DFT results

antiparallel CdI$_{2}$-type ZnCl$_{2}$ bilayer, sliding path from AbC AcB stacking to AbC BaC stacking, bottom-up stacking notation, uppercase anions; rev-vdW-DF2 (remark: the same calculation in r2SCAN+rVV10 missed its lab check); shear domain wall width (Frenkel-Kontorova model): 3.17 nm
MoSSe/MoSSe bilayer whose lower layer has its Se side up and upper layer its Se side down (S-Mo-Se then Se-Mo-S from the bottom), sliding from AbA BcB to AbA CaC, compressive normal stress of 1 GPa across the layers, letters run bottom to top, capital letters denote anions; DFT-LDA (remark: the same calculation in r2SCAN+rVV10 missed its lab check); shear domain wall width (Frenkel-Kontorova model): 3.13 nm
an antiparallel bilayer of MgBr2 sliding from AbC AcB to AbC BaC stacking, sites lettered from the bottom, anions in capitals; rev-vdW-DF2 (remark: the same calculation in r2SCAN+rVV10 missed its lab check; sensitive to the choice of valence shells); shear domain wall width (Frenkel-Kontorova model): 3.54 nm
0°-aligned GaSe bilayer with one layer shifting laterally from AbbA BccB to AbbA CaaC registry, compressive normal stress of 8 GPa across the layers, letters run bottom to top, capital letters denote anions; DFT-LDA (remark: the same calculation in r2SCAN+rVV10 missed its lab check); shear domain wall width (Frenkel-Kontorova model): 1.73 nm